r²SCAN run on Hf0.5Zr0.5O2, polar orthorhombic phase (Pca21), (111) film at -3% biaxial strain, one quasi-random Hf16Zr16O64 cell, single domain, axis 1 the long one and 3 along the polarization as counted from fluorite (remark: not checked against measurements) finished: piezoelectric constant d33,f of a clamped film (along its normal) = -4.24 pm/V
r2SCAN+rVV10 run on Sn on Ga's site in free-standing monolayer GaSe (remark: not checked against measurements) finished: formation energy when neutral (from α-Sn and solid Ga) = 1.79 eV
scalar-relativistic r2SCAN run on an isolated pair of neutral S and Ni atoms, lowest electronic state found, relative to the separate atoms (remark: not checked against measurements) finished: interaction energy (1.8 Å apart) = -3.709 eV
r²SCAN run on amorphous In-Ga-Zn oxide (In:Ga:Zn = 2:3:1), O atom (bonded to 1 In, 1 Ga and 1 Zn at 1.80 to 2.14 Å), defect-free, quenched sample 2 (remark: such values missed their lab check; a learned potential made the glass) finished: quadrupole coupling C_Q of ¹⁷O = 4.82 MHz, field-gradient asymmetry η = 0.80
rev-vdW-DF2//r2SCAN+rVV10 run on bulk MnCl2 (space group R-3m), etch reaction MnCl2(s) + 2 PMe3(g) → MnCl2(PMe3)2(g) (remark: only r2SCAN+rVV10 has a lab check's verdict) finished: overall reaction energy per atom removed = -0.16 eV
r²SCAN run on amorphous In2O3, O atom (bonded to 4 In; 2.66 Å from the defect) at an O vacancy holding one H (charge +1; as H on metal; the missing O was bonded to 3 In; nearest metals In at 2.3 Å, In at 2.7 Å, In at 2.8 Å, In at 2.8 Å and In at 3.6 Å) (remark: such values missed their lab check; a learned potential made the glass) finished: quadrupole coupling C_Q of ¹⁷O = 2.24 MHz, field-gradient asymmetry η = 0.70
r2SCAN on r2SCAN+rVV10 geometries run on pristine iridium (111) substrate, surface Ir atom (bonded to 9 Ir, and to 2 C of the adsorbate; 0.2 Å above the adsorbate-free surface's top heavy atom) beside intact adsorbed hexafluoroacetylacetone (enol), coverage 0.98 per nm² finished: Bader charge of Ir (ground state) = 0.05 e, Bader charge of Ir (with the core hole, counting its charge) = -0.11 e
optB86b-vdW on r2SCAN geometries run on ScAl3 (space group Pm-3m, No. 221), Pd incorporated on the Sc sublattice, rich limits set by the pure elements or spontaneous vacancies, ignoring other compounds (remark: not checked against measurements) finished: solution energy (Al-rich, Pd from bulk Pd) = -0.68 eV, solution energy (Sc-rich, Pd from bulk Pd) = 1.24 eV
r²SCAN run on amorphous InGaZnO4 of low density (5.24 g/cm³), O atom (bonded to 1 In and 2 Ga; to 2 In and 2 Ga without the defect; 3.15 Å from the defect) at an O vacancy (charge +2; the missing O was bonded to 2 In and 2 Zn; nearest metals Zn at 2.3 Å, In at 2.5 Å, Zn at 3.1 Å, Ga at 3.3 Å and In at 3.3 Å) (remark: not checked against measurements; a learned potential made the glass; without the cell's charged background, about 0.2 eV higher per unit of positive charge; with the core hole its sign may differ) finished: initial-state O 1s binding-energy shift (relative to its element's mean in the defect-free film) = 0.42 eV, initial-state O 1s binding-energy shift (relative to the same atom without the defect) = -0.14 eV
harmonic transition-state theory on r2SCAN+rVV10//rev-vdW-DF2 run on loss of one H atom from adsorbed CF3CHO to the Rh(211) surface, leaving CF3CO* and H* (remark: the same calculation in rev-vdW-DF2 missed its lab check on barriers; the slab's lower magnetic state isn't used) finished: log10 of the forward rate constant in s⁻¹ (200 °C) = 11.3, log10 of the forward rate constant in s⁻¹ (300 °C) = 11.7, log10 of the forward rate constant in s⁻¹ (400 °C) = 11.9, log10 of the backward rate constant in s⁻¹ (300 °C, per site at unit coverages) = 6.7, log10 of the reaction probability per collision from the gas (300 °C) = 0.0
DLPNO-CCSD(T)/CBS//B3LYP-D4 plus ωB97M-V/SMD solvation run on oxidative attack of aqueous HO2⁻ on the Si–Ge bond of the Si(GeH3)(OH)2–GeH3 cluster model of SiGe, 3 further explicit waters, etchant at 1 mol/L, multistep oxidation (remark: this method missed its lab check) finished: Gibbs energy of the reactant complex relative to the separated reactants (25 °C) = -19.4 kJ/mol, Gibbs energy of the first transition state relative to the separated reactants (Si-O forms, 25 °C) = 21.4 kJ/mol, Gibbs energy of the intermediate relative to the separated reactants (adduct, 25 °C) = -7.7 kJ/mol, Gibbs energy of the second transition state relative to the separated reactants (Ge-O forms, Si-Ge breaks, O-O breaks and H transfer, 25 °C) = 0.5 kJ/mol, Gibbs energy of the product complex relative to the separated reactants (25 °C) = -480.4 kJ/mol
RPBE//rev-vdW-DF2 run on SiH2Br(ads) → SiH2(ads) + Br(ads) on Si-terminated Mo3Si(110) (remark: not checked against measurements) finished: reaction energy (each species adsorbed separately) = -0.05 eV